Simulation summary

Formula, System, Functional, Remark, Result
"bare Ru(0001) versus hydroxylated monoclinic HfO2(-111), with 2.3 terminal OH and 2.3 bridging OH per nm²", "initial uptake of tricarbonyl(2,3-dimethylbutadiene)ruthenium with no inhibitor, precursor at 10 Pa", transition-state theory on r2SCAN+rVV10 (no better than guessing on published processes), "this method missed its lab check on sticking probabilities; first steps on ideal surfaces, not a film's selectivity; the limits are for a further step that takes 1 s or no time; this approach missed its lab check on selectivity; uptake on Ru(0001) may be too high", lower limit of log10 of the uptake rate on Ru(0001) over that on crystalline HfO2 (150 °C) 3.7; lower limit of log10 of the uptake rate on Ru(0001) over that on crystalline HfO2 (250 °C) 4.4; lower limit of log10 of the uptake rate on Ru(0001) over that on crystalline HfO2 (350 °C) 4.8; upper limit of log10 of the uptake rate on Ru(0001) over that on crystalline HfO2 (150 °C) 8.3; upper limit of log10 of the uptake rate on Ru(0001) over that on crystalline HfO2 (250 °C) 10.2; upper limit of log10 of the uptake rate on Ru(0001) over that on crystalline HfO2 (350 °C) 9.4
clean copper (111) surface, "tricarbonyl(trimethylenemethane)ruthenium adsorbed on a full inhibitor layer of HCOOH (bound by HCOOH → CHO2* + ½ H2; 6.7 per nm²), less one molecule per cell,, 1.48 nm² cell, gas at 10 Pa", transition-state theory on optB88-vdW//r2SCAN+rVV10, not checked against measurements; with estimated vibrations, "log10 of the equilibrium fractional coverage by the intact molecule, ignoring reactions (250 °C) -5.9"
clean tungsten (110) surface, "reaction MoO2(acac)2 → C10H13MoO6* + H* (by C-H scission; MoO2(acac)2 = bis(acetylacetonato)dioxomolybdenum) at a full inhibitor layer of acetic acid (bound by AcOH → C2H3O2* + ½ H2; 7.4 per nm²), 1.48 nm² cell", r2SCAN+rVV10, "not checked against measurements; from a constrained structure, not a true saddle; the inhibitors move aside, over an unknown barrier", "transition-state energy (relative to the separated reactants) 3.01 eV; activation barrier (from the adsorbed state) 3.83 eV; shift of the transition-state energy by the inhibitor (inhibited less uninhibited surface, each at its best site) 9.32 eV"
"disordered RuO2 layer on Ru(0001), with 3.8 OH per nm² (a model of ruthenium's native oxide)", "H2O adsorbed on a full inhibitor layer of aniline (bound by aniline + OH* → C6H6N* + H2O; 3.8 per nm²), 1.57 nm² cell", r2SCAN+rVV10, its electronic state is in doubt; one patch of a glass that a learned potential made, "change in the cell's dipole moment on adsorption (positive if its positive end points outward) -0.06 e Å; change in work function on adsorption 0.06 eV; zero-point correction to the adsorption energy 0.11 eV; harmonic entropy of adsorption (250 °C, 1 bar) -164 J/(mol K)"
amorphous SiO2 with 4.1×10¹⁴ OH/cm², "reaction O-H* + Y(MeCp)3 → O-Y(MeCp)2* + MeCpH (Y(MeCp)3 = tris(methylcyclopentadienyl)yttrium) at a full inhibitor layer of (dimethylamino)trimethylsilane (bound by SiMe3(NMe2) + H* → SiC3H9* + C2H7N; 2.8 per nm²), less one molecule per cell,, 1.45 nm² cell, gas at 10 Pa", transition-state theory on optB88-vdW//r2SCAN+rVV10, not checked against measurements; one patch of a glass that a learned potential made; the slab has a lower form; with estimated vibrations, Arrhenius activation energy of the reaction from the adsorbed state (250 °C) 0.74 eV; log10 of the rate constant of the reaction from the adsorbed state in s⁻¹ (250 °C) 4.0; log10 of the reverse rate constant in s⁻¹ (250 °C) 5.5; log10 of the reaction probability per collision (250 °C) -3.1
amorphous HfO2 with 6.7×10¹⁴ OH/cm², "reaction Mo(cht)(CO)3 → Mo(cht)(CO)2* + CO (Mo(cht)(CO)3 = tricarbonyl(cycloheptatriene)molybdenum), 1.19 nm² cell", HSE06-D3(BJ)//r2SCAN+rVV10, not checked against measurements; one patch of a glass that a learned potential made, reaction energy (from the separated reactants to the adsorbed products) -0.36 eV; reaction energy (from the separated reactants to the separated products) -0.10 eV; desorption energy of the gaseous product 0.26 eV
clean rhodium (111) surface, "reaction [C4H9S]* + MoCl5 → Cl* + [C4H9S]MoCl4 at a full inhibitor layer of butanethiol (bound by BuSH → C4H9S* + ½ H2; 7.0 per nm²), 0.99 nm² cell", r2SCAN+rVV10, "not checked against measurements; a surface atom is drawn up, over an unknown barrier; an inhibitor lifts off the surface, over an unknown barrier; from a constrained structure, not a true saddle; r2SCAN+rVV10's magnetism here may be an artefact; the adsorbed precursor is ionized, so this holds only at about one per cell", activation barrier (from the adsorbed state) 3.96 eV
clean (100) surface of TiN, "reaction Ru(EtCp)2 → C14H17Ru* + H* (by C-H scission, on the surface's metal atoms; Ru(EtCp)2 = bis(ethylcyclopentadienyl)ruthenium) at a full inhibitor layer of (dimethylamino)dimethyl(octyl)silane (bound by SiMe2(nOct)(NMe2) → SiC12H28N* + ½ H2; 1.1 per nm²), 1.78 nm² cell, gas at 10 Pa", transition-state theory on r2SCAN+rVV10, not checked against measurements; with estimated vibrations, log10 of the reverse rate constant in s⁻¹ (250 °C) 11.0; log10 of the reaction probability per collision (250 °C) -14.7
a-Si3N4 with an areal density of 4.3 per nm² for NH2 and 4.3 per nm² for NH, "reaction N-H* + Ir(MeCp)(chd) → N-Ir(MeCp)(chd·H)* (Ir(MeCp)(chd) = (1,3-cyclohexadiene)(methylcyclopentadienyl)iridium), 1.16 nm² cell, gas at 10 Pa", transition-state theory on rev-vdW-DF2//r2SCAN+rVV10, "this method missed its lab check on sticking probabilities; its edge-sharing tetrahedra may be unusually reactive; one patch of a glass that a learned potential made; the product can fall back, so it assumes a further step that takes 1 s; the saddle may be that of another motion; the slab has a lower form; with estimated vibrations", "log10 of the net rate per site in s⁻¹, ignoring competing reactions (150 °C) -16.8; log10 of the net rate per site in s⁻¹, ignoring competing reactions (250 °C) -16.3; log10 of the net rate per site in s⁻¹, ignoring competing reactions (350 °C) -16.2; log10 of the net rate per site in s⁻¹, ignoring competing reactions (450 °C) -16.0"
bare Ru(0001), "reaction [C4H9Si]H* + Ru(EtCp)2 → [C4H9Si]Ru(EtCp)* + EtCpH (Ru(EtCp)2 = bis(ethylcyclopentadienyl)ruthenium) at a full inhibitor layer of butylsilane (bound by SiH3(nBu) → SiC4H10* + H2; 6.3 per nm²), 1.57 nm² cell, gas at 10 Pa", transition-state theory on rev-vdW-DF2//r2SCAN+rVV10, "not checked against measurements; from a constrained structure, not a true saddle; the final products' energy is unknown; the reference layer relaxed to a lower form; with estimated vibrations", "log10 of the net rate per site in s⁻¹, ignoring competing reactions (150 °C) -123.3; log10 of the net rate per site in s⁻¹, ignoring competing reactions (250 °C) -100.1; log10 of the net rate per site in s⁻¹, ignoring competing reactions (350 °C) -84.2"
amorphous Al2O3 with 7.2 F per nm², "reaction Hf(NEtMe)4 → Hf(NEtMe)3* + NEtMe* (Hf(NEtMe)4 = tetrakis(ethylmethylamido)hafnium), 2.22 nm² cell", r2SCAN+rVV10, not checked against measurements; one patch of a glass that a learned potential made; the slab has a lower form, "reaction energy (from the separated reactants to the adsorbed products, with the surface annealed) -4.00 eV"
amorphous WO3 surface (4.1 OH nm⁻²) representing the native oxide on W compared with the amorphous SiO2 surface (4.1 OH nm⁻²), "initial uptake of (2,4-dimethylpentadienyl)(ethylcyclopentadienyl)ruthenium with no inhibitor, precursor at 10 Pa", transition-state theory on HSE06-D3(BJ)//r2SCAN+rVV10 (no better than guessing on published processes), "r2SCAN+rVV10 missed its lab check on sticking probabilities; first steps on ideal surfaces, not a film's selectivity; one patch of a glass that a learned potential made; the slab has a lower form; this approach missed its lab check on selectivity; uptake on SiO2 is rough", log10 of the uptake rate on oxidised W over that on SiO2 (250 °C) 6.2; log10 of the uptake rate on oxidised W over that on SiO2 (350 °C) 5.0
bare Mo(110), "reaction MoOF4 → MoF4* + O* at a full inhibitor layer of acetic acid (bound by AcOH → C2H3O* + O* + ½ H2; 3.9 per nm²), 1.54 nm² cell", r2SCAN+rVV10, not checked against measurements, reaction energy (from the separated reactants to the adsorbed products) -1.82 eV
wurtzite-phase ZnO(0001) hydroxylated to a coverage of 5.6 bridge-bonded OH per nm², "HfCl4 adsorbed on a full inhibitor layer of butanethiol (bound by BuSH + OH* → C4H9S* + H2O; 5.5 per nm²), 1.44 nm² cell", r2SCAN+rVV10, not checked against measurements; the polar slab has an unscreened field, molecular adsorption energy (negative if bound) -0.33 eV